1. wurtzite BeO in P63mc, Sc on Be's site, in the growth that favours it most, with chemical potentials relative to the elements of -0.91 eV for Sc and -0.12 eV for Be: r²SCAN with HSE06 band edges (remark: not converged with the cell's size; not checked against measurements) defect formation energy ΔHD,q (q = +1, EF = EV) -1.97 eV, defect formation energy ΔHD,q (q = 0, EF = EV) 5.02 eV, defect formation energy ΔHD,q (q = -1, EF = EV) 13.55 eV, defect formation energy ΔHD,q (q = -2, EF = EV) 22.35 eV, defect formation energy E^f for a mid-gap Fermi level 2.81 eV
2. VN in P-6m2, Ni on V's site: DFT (r2SCAN) Ni Bader charge 0.57 e, Ni site moment, m(Ni) 0 Bohr magnetons, relaxation volume 0.1 Å3, shortest Ni-N interatomic distance 2.06 Å, shortest Ni-V interatomic distance 2.50 Å
3. ZnMgSe2 in P-4m2, Ni in an interstitial position (Ni_i), an ordered alloy: G0W0@r²SCAN + r²SCAN+rVV10 relaxation energies (remark: a lower state may be missing; less sure for a partly filled d or f shell; the host's gap may be too narrow; not converged with the cell's size; not checked against measurements) charge-state transition level (+/0) referenced to the VBM 2.33 eV
4. conversion of surface-bound HCOOH to surface-bound COOH and one H adatom on Ru(0001) with acac preadsorbed at an areal density of 2.5 nm⁻², 1.59 nm² cell, acac: acetylacetonate: rev-vdW-DF2 (remark: this method missed its lab check on clean surfaces' barriers; the saddle is mainly another motion than the bond's breaking; the clean surface's cell may differ in width) transition-state energy relative to that on the clean surface, both referenced to the gas phase 0.16 eV
5. a single Cu adatom on two layers of pseudomorphic Cu on Mo(110): r²SCAN+rVV10 (remark: not checked against measurements; the search for paths was incomplete; a lower route may have been missed; it may sink or react before it hops; the adatom is partly embedded, or the surface buckles under it; the added element's arrangement is assumed) lowest hopping diffusion barrier 0.217 eV, activation energy for adatom hopping in the second easiest direction 0.280 eV
6. gaseous AlHI, name: hydridoiodoaluminium: binary-encounter-Bethe (BEB) theory on G0W0 levels//ωB97X-D3(BJ) (remark: not checked against measurements) total electron-impact ionization cross section Q_ion(70 eV) 9.49 Å², total electron-impact ionization cross section Q_ion(100 eV) 8.50 Å², total electron-impact ionization cross section Q_ion(200 eV) 5.99 Å², total electron-impact ionization cross section Q_ion(500 eV) 3.21 Å², total electron-impact ionization cross section Q_ion(1000 eV) 1.87 Å²
7. gas-phase ligand-exchange reaction ScBr3 + SiH2Cl2 → ScHBr2 + SiHBrCl2: PW6B95-D3(BJ)//ωB97X-D3(BJ) (remark: not checked against measurements) heat of reaction ΔH at 298 K 136.5 kJ mol⁻¹
8. AlOs in Pm-3m, Na diffusion by exchange with a vacancy, on Al's site, paired with a vacancy of Al: RPBE on r²SCAN geometries (remark: not checked against measurements; a lower, disordered structure isn't counted; in the lowest pair an atom of Os has filled the Al vacancy and left its own site empty) solute–vacancy binding enthalpy at 0 K (positive when the pair is bound) 0.70 eV
9. reaction Hf(N(CH3)2)2CpN* + H* → Hf(N(CH3)2)CpN* + HN(CH3)2* on Hf/N-terminated HfN(100): rev-vdW-DF2 (remark: this method puts whole depositions too far uphill) reaction energy for separately adsorbed reactants and products 0.23 eV
10. a-In-Zn-O (cation ratio In:Zn = 2:1), In atom (bonded to 6 O at 2.07 to 2.34 Å), defect-free, quenched sample 6: DFT (r2SCAN) (remark: such values missed their lab check, which had only other elements; a learned potential made the glass) ¹¹⁵In quadrupolar coupling constant C_Q -243 MHz, quadrupolar asymmetry parameter ηQ 0.77
11. Ge(100)-(2×1)-H phase with all dimers doubly occupied as H–Ge–Ge–H, band of the symmetric C-H stretch of CH3 bonded to C (one mode per cell) at the reacting site after the step Ge-H* + Hf(NEtMe)4 → Ge-NEtMe* + HfH(NEtMe)3, 1.3 nm² cell: rev-vdW-DF2 (remark: the product may have lower forms) mean length of the bonds involved in the stretch 1.102 Å
12. ClF3/Ti(0001), clean surface, coverage 0.84 per nm², reacted: split into Cl (on Ti) and 3 × F (on Ti), 3 Cl-F bonds opened: r²SCAN+rVV10 (remark: the slab's magnetism is unchecked; the slab's magnetism is probably much exaggerated) shortest bond from adsorbate Cl to surface Ti 2.48 Å, shortest bond from adsorbate F to surface Ti 2.05 Å
13. monoclinic HfO2 in P21/c, Tc on Hf's site, charge 0, spin 3/2, about C1 symmetry, nucleus: O with 1 Tc at 1.93 Å and 2 Hf at 2.06 to 2.16 Å, 1.93 Å from the atom with the most spin: DD-PBE0 on HSE06 geometries isotropic hyperfine interaction with the oxygen-17 nucleus -1.31 MHz, A_dip(¹⁷O) (A∥ = A_iso + 2A_dip) 3.65 MHz, ¹⁷O quadrupolar coupling constant CQ -3.33 MHz, net unpaired spin inside the atomic Voronoi polyhedron 0.118 electrons
14. reaction Ru(C6H6)(chd)* → Ru(chd)* + C6H6* on Al-terminated RuAl(100) precovered with 14.9 Al per nm², 1.61 nm² cell, chd: 1,3-cyclohexadiene: RPBE//rev-vdW-DF2 (remark: the barrier may be too high, as the path starts above the reactants' lowest state; the layer is metastable; DFT didn't follow the whole path) ETS − E(gas-phase reactant) 1.92 eV
15. amorphous In-Ga-Zn-O (In:Ga:Zn = 2:1:1), O atom (bonded to 2 In and 2 Ga at 1.85 to 2.39 Å), defect-free, quenched sample 8: DFT (r2SCAN) (remark: such values missed their lab check; a learned potential made the glass) NQCC C_Q for ¹⁷O -3.05 MHz, quadrupolar asymmetry parameter ηQ 0.55
16. WF6 on a GaN(10-10) slab terminated by one OH per top Ga atom and one H per top N atom, coverage 1.01 per nm², reacted: WOF6 (with O from the surface, on Ga): rev-vdW-DF2//r²SCAN+rVV10 (remark: not checked against measurements; other products may be lower) adsorption energy of the reacted state relative to the gas-phase molecule (negative if exothermic) -1.09 eV